First-principles data

When Ti3AuAl2 (010) (Cmmm, orthorhombic) (17.6 Å film) is calculated with r2SCAN+SOC, the γ_surf is 1.9 J m⁻². We ran HSE06 hybrid DFT on NbNi2Al3 (110) (P4/mmm, tetragonal) (4.0 Å film) (remark: doubtful: it includes the strain energy of another functional's geometry) and found that its γ_surf is 1.8 J m⁻². When rocksalt GaTe (001) (Fm-3m, cubic) (14.5 Å film) is calculated with DFT-LDA (remark: doubtful: it includes the strain energy of another functional's geometry), the γ_surf is 0.5 J m⁻². When the (100) surface of Hf2WGa2 (P4/mbm) (10.3 Å film) is calculated with r2SCAN meta-GGA, the γ_surf is 2.6 J m⁻². We ran DFT (PBEsol) on CaRhSb2 (100) (P4/nmm, tetragonal) (4.3 Å film) and found that its γ_surf is 0.8 J m⁻². When HfTi3Bi2P2 (11-20) (P3m1, trigonal) (7.3 Å film) is calculated with DFT (PBEsol), the γ_surf is 1.6 J m⁻². When the (001) surface of CoNi4 (I4/m) (6.9 Å film) is calculated with r2SCAN meta-GGA, the γ_surf is 2.5 J m⁻². When TaCu2Al (110) (P4mm, tetragonal) (4.0 Å film) is calculated with r2SCAN+SOC, the γ_surf is 2.0 J m⁻². We ran HSE06 hybrid DFT on the (100) surface of NiAg2Zn5 (I4/mmm) (6.0 Å film) (remark: doubtful: it includes the strain energy of another functional's geometry) and found that its γ_surf is 1.1 J m⁻². When the (110) surface of TaW (Fd-3m) (9.1 Å film) is calculated with DFT (PBEsol), the γ_surf is 3.1 J m⁻². We ran HSE06 hybrid DFT on the (010) surface of PbSnSSe (Cm) (6.3 Å film) and found that its γ_surf is 0.3 J m⁻². We ran EAM (force field) on Pt2PdCu3 (110) (P4/mmm, tetragonal) (3.9 Å film) and found that its γ_surf is 2.2 J m⁻². When NbMn2 Laves phase (10-10) (4.1 Å film) is calculated with DFT-LDA (remark: doubtful: it includes the strain energy of another functional's geometry), the γ_surf is 3.8 J m⁻². We ran PET-MAD-S 1.6 (machine-learned potential) on the (010) surface of Mg2Ir2Al (Immm) (8.3 Å film) and found that its γ_surf is 2.3 J m⁻². When K2HgTe2 (001) (C2/m, monoclinic) (8.4 Å film) is calculated with HSE06 hybrid DFT (remark: doubtful: it includes the strain energy of another functional's geometry), the γ_surf is 0.0 J m⁻². When Ag2ClBr (010) (Fmm2, orthorhombic) (11.8 Å film) is calculated with DFT (PBEsol), the γ_surf is 0.1 J m⁻². When ScAuZnAl (110) (F-43m, cubic) (9.1 Å film) is calculated with DFT (PBEsol), the γ_surf is 1.2 J m⁻². When BaNiGe (100) (Pnma, orthorhombic) (11.7 Å film) is calculated with PET-MAD-S 1.6 (machine-learned potential), the γ_surf is 0.7 J m⁻². We ran r2SCAN meta-GGA on MoRh3Al2 (110) (P4/mmm, tetragonal) (4.0 Å film) and found that its γ_surf is 2.4 J m⁻². When the (100) surface of MgZn2S2Se (Imm2) (3.9 Å film) is calculated with r2SCAN+D3(BJ), the γ_surf is 0.6 J m⁻². When the (11-20) surface of HgZn2S3 (P3m1) (3.9 Å film) is calculated with r2SCAN+SOC (remark: doubtful: it includes the strain energy of another functional's geometry), the γ_surf is 0.3 J m⁻². We ran r2SCAN+SOC on LaZn2In (001) (Pmma, orthorhombic) (23.0 Å film) and found that its γ_surf is 0.6 J m⁻². When SnHgS2 (110) (P-1, triclinic) (9.2 Å film) is calculated with HSEsol (remark: doubtful: it includes the strain energy of another functional's geometry), the γ_surf is 0.2 J m⁻². We ran SevenNet-0 (machine-learned potential) on ScSeS (100) (P-1, triclinic) (11.2 Å film) and found that its γ_surf is 0.6 J m⁻².